Compound & Symmetry & System & Method & Result \\
\hline
Hf4Mo & R-3m & - & PBEsol+DMFT & largest screened d-shell local moment in the paramagnetic phase 0.082 μ_B; maximum equal-time d-shell moment 1.702 μ_B; quasiparticle mass renormalisation 1.024 \\
ordered Mg$_{0.5}$Zn$_{0.5}$O & #65 & at 3 gigapascals & DFT-LDA & V/N 12 A^3/atom \\
Ta$_5$Rh & #123 & - & HSE12 & electronic density of states near the Fermi level (within about 0.2 eV) 0.569 states/eV per atom; VRH shear modulus G 72.65 GPa; isotropic Young's modulus in the Voigt–Reuss–Hill (VRH) scheme 197.0 GPa; elastic stiffness constant C$_{11}$ 294.1 GPa; elastic stiffness constant C$_{12}$ 221.5 GPa; elastic stiffness constant C$_{13}$ 176.3 GPa \\
LiCo$_2$IO$_6$ & #146 & - & HSE06 hybrid DFT & V/N 10 A^3/atom \\
Cs2SnI3Br & I4mm & - & r2SCAN meta-GGA & conduction-band effective mass 0.17 m₀ \\
double perovskite Ba2ScNbO6 & Fm-3m & at 16 GPa & HSE06 hybrid DFT & theoretical E$_{gap}$ 4.4 eV \\
GaAl$_2$BP$_4$ & #25 & at 3 gigapascals & SevenNet-l3i5 (machine-learned potential) & V/N 17 A^3/atom \\
ordered Mg$_{1.5}$Hg$_{0.5}$IrCu$_3$ & #160 & - & r2SCAN meta-GGA & formation energy from the elements -0.1 eV per atom \\